Simulation summary

Within MACE-MPA-0 (machine-learned potential), Zr4Si2CN (space group P-3m1) (remark: without LO-TO splitting) is found to have a highest zone-center phonon frequency of 460 cm-1.
Within HSE12, Sr3Ba3P3ICl2 (space group No. 8) (remark: without LO-TO splitting) is found to have a highest zone-center phonon frequency of 250 cm-1.